Simulation summary

According to HSE06 hybrid DFT, Na2OsNbO6 (P21/c) has a volume of 11.4 Å³ per atom. At the r2SCAN meta-GGA level, tetragonal Ni2AlSi (P4/mmm, #123) shows a net magnetic moment of 0.00 μB per atom. At the r2SCAN+U level, orthorhombic NbMoO4 (Pca21, #29) shows a calculated band gap of 0.82 eV. According to r2SCAN meta-GGA, the (110) surface of Ti8AlC4 (I4/m) has a surface energy of 2.30 J/m². At the r2SCAN+U level, SrY2NiO5 (Immm) shows a largest atomic moment of 1.60 μB, a magnetisation of 0.00 T and a lead of parallel spins over the best other order of -62 meV per magnetic atom. According to r2SCAN meta-GGA, rhombohedral CoAl3O6 (R32, #155) has a calculated band gap of 2.07 eV. According to r2SCAN meta-GGA, orthorhombic Cu3Zn3In (Pmmm, #47) has a density of 8.22 g/cm³, an energy above competing phases of 26 meV/atom, a cohesive energy of 2.72 eV/atom and a states at Fermi level of 0.25 per eV per atom. According to r2SCAN+rVV10, hexagonal Sc2TaS5 (P63/mmc, #194) has a formation energy of -1.73 eV per atom. According to r2SCAN meta-GGA, orthorhombic Ca2Sc2O5 (Pnnm, #58) has a volume of 12.2 Å³ per atom. According to r2SCAN+U, monoclinic YCo(BO3)2 (P2/c, #13) has a calculated least direct gap of 1.44 eV. According to r2SCAN+U, rhombohedral GaVO3 (R3c, #161) has a net magnetic moment of 0.40 μB per atom. According to r2SCAN+rVV10, orthorhombic Ru3Se5F2 (Pmma, #51) has a formation energy of -0.64 eV per atom. According to r2SCAN meta-GGA, the (311) surface of Cs2MgGe4 (F-43m) (remark: perhaps lowered by a distortion) has a surface energy of 0.47 J/m². According to r2SCAN+U, tetragonal RbKMnV2O7 (P42/mnm, #136) has a calculated band gap of 2.76 eV. At the HSE06 hybrid DFT level, CsNdHgTe3 (Cmcm) (remark: 4f levels left out) shows a calculated least direct gap of 1.70 eV and a calculated band gap with spin-orbit coupling of 1.48 eV. According to r2SCAN meta-GGA, FeSi (C2/m) has a volume of 12.2 Å³ per atom. At the r2SCAN+rVV10 level, Cu2Hg2O5 (P42/m) shows a volume of 12.5 Å³ per atom. According to r2SCAN+rVV10, the (041) face of orthorhombic SbC2N2F5 (Cmcm, #63) has a surface energy of 0.17 J/m². According to r2SCAN+rVV10, orthorhombic SnIrO4 (Pmma, #51) has a formation energy of -1.45 eV per atom. According to r2SCAN meta-GGA, monoclinic AgPtAuO2 (P2/m, #10) (remark: the magnetic order is undecided) has a size of the spin polarisation at Fermi level of 17 %. At the r2SCAN+U level, trigonal Mn2MoO6 (P312, #149) shows a formation energy of -1.93 eV per atom. According to r2SCAN+rVV10, hexagonal Y3CuAs2O2 (P63mc, #186) has a volume of 18.0 Å³ per atom. According to r2SCAN meta-GGA, cubic FeCo10B3 (Fm-3m, #225) has a largest atomic moment of 3.12 μB, a magnetisation of 1.47 T, a size of the spin polarisation at Fermi level of 68 % and a lead of parallel spins over the best other order of 96 meV per magnetic atom. At the r2SCAN+rVV10 level, the (100) face of monoclinic magnesium carbodiimide (MgCN2) (C2/m, #12) shows a surface energy of 2.31 J/m². At the HSE06 hybrid DFT level, monoclinic Rb2MnBrCl6 (C2/m, #12) shows a calculated band gap of 2.65 eV. At the r2SCAN+rVV10 level, CuMnOSe (P1) shows a formation energy of -1.05 eV per atom. At the r2SCAN meta-GGA level, monoclinic BaCu4O5 (C2/m, #12) shows a largest atomic moment of 0.61 μB, a magnetisation of 0.00 T, a size of the spin polarisation at Fermi level of 0.00 % and a lead of parallel spins over the best other order of -40.6 meV per magnetic atom. According to r2SCAN meta-GGA, Th3SiPON (R3m) has a volume of 21.8 Å³ per atom. At the r2SCAN+U level, tetragonal RbNiO2 (I-42d, #122) shows a shear modulus of 26 GPa and a Young's modulus of 69 GPa. According to r2SCAN meta-GGA, the (001) face of chalcopyrite-type NaPN2 has a surface energy of 1.87 J/m². At the r2SCAN+rVV10 level, orthorhombic Bi2CuAlS5 (Pmm2, #25) shows a density of 5.67 g/cm³, an energy above competing phases of 82 meV/atom and a cohesive energy of 3.75 eV/atom. At the r2SCAN+rVV10 level, trigonal LaHf3As4 (P-3m1, #164) shows a volume of 21.7 Å³ per atom.